DFT results

Q: What does HSE06@PBE give for an atomically thin sheet of YOI (P4/nmm) (3 layers)?
A: The theoretical minimum vertical band gap is 4.796 eV.

Task: estimate the optB88-vdW result for AlGa3P4 (P-43m).
Answer: atomic volume 21.0 Å^3/atom

Q: What does rVV10 give for substitutional Al on the Mo site (site 1 of 3) in WMo3Se2Te6 (P3m1) (16.7% Al)?
A: The a-axis length is 3.562 Å, the unit-cell parameter c is 27.95 Å, the average distance from the dopant site to its 6 nearest neighbors is 2.697 Å and the relative change in volume per atom is 1.331 %.

Q: What does PBE+D3(BJ) give for an atomically thin sheet of beta-ZrNI (1 layer)?
A: The hole eff. mass (directional harmonic avg.) is 0.452 m₀.